Computed values

[PBEsol] Be₄KLi₂NaP₄ (space group C2/m, #12): direction-averaged optical dielectric constant = 8.344, mean long-wavelength refractive index = 2.889
[r²SCAN] CaIO₆Rh (space group P312, #149), on the lattice of BaRhO6I: direction-averaged optical dielectric constant = 4.421, mean long-wavelength refractive index = 2.103
[r²SCAN] S₃Se₃Sr₂ (space group P1, #1) (remark: doubtful): direction-averaged optical dielectric constant = 5.905, mean long-wavelength refractive index = 2.430
[PBEsol] C₃Si₂Ti (space group P3m1, #156) (remark: doubtful): direction-averaged optical dielectric constant = 12.01, mean long-wavelength refractive index = 3.466
[r²SCAN] AgSe₃SrY (space group C2/m, #12) (remark: doubtful): direction-averaged optical dielectric constant = 6.729, mean long-wavelength refractive index = 2.594
[PBEsol] CaI₆RhTl (space group P312, #149) (remark: doubtful): direction-averaged optical dielectric constant = 6.303, mean long-wavelength refractive index = 2.511
[PBEsol] CsRb3Au2HCl (space group Pm): direction-averaged optical dielectric constant = 3.481, mean long-wavelength refractive index = 1.866
[r²SCAN] CdHgO2 (space group P63/mmc) (remark: doubtful): direction-averaged optical dielectric constant = 5.061, mean long-wavelength refractive index = 2.250
[PBEsol] Ba₂CaO₈Ta₂ (space group R3̄m, #166): direction-averaged optical dielectric constant = 3.765, mean long-wavelength refractive index = 1.940, Δn (n_e − n_o) = 0.062
[PBEsol] CdI₂Mg (space group P6₃/mmc, #194): direction-averaged optical dielectric constant = 5.107, mean long-wavelength refractive index = 2.260
[r²SCAN] SrLaNO (space group R3m): direction-averaged optical dielectric constant = 5.402, mean long-wavelength refractive index = 2.324
[PBEsol] KNbO3 (space group R-3): direction-averaged optical dielectric constant = 3.853, mean long-wavelength refractive index = 1.963, Δn (n_e − n_o) = -0.353 [expt.: KNbO3 (Amm2): electronic permittivity 4.5 (single crystal, at 1060 nm, square of refractive index at 1.06 um), refractive index 2.2 (single crystal, at 633 nm), size of the birefringence 0.1478 (single crystal)]
[r2SCAN+D4] GaN (gallium(III) nitride) (space group R3m, #160), at 7.5 GPa: direction-averaged optical dielectric constant = 5.325, mean long-wavelength refractive index = 2.308, Δn (n_e − n_o) = 0.015 [expt.: GaN (P63mc) at ambient pressure: refractive index 2.33; GaN (hexagonal, P63mc) at ambient pressure: electronic permittivity 5.35 (298 K)]
[r²SCAN] AgF₄Na (space group I4/mcm, #140): direction-averaged optical dielectric constant = 2.680, mean long-wavelength refractive index = 1.637
[PBEsol+U] Li₄N₄SnTi (space group C2/m, #12): direction-averaged optical dielectric constant = 7.498, mean long-wavelength refractive index = 2.738
[PBEsol] BaCl₂N₆Sr (space group Pm, #6): direction-averaged optical dielectric constant = 3.352, mean long-wavelength refractive index = 1.831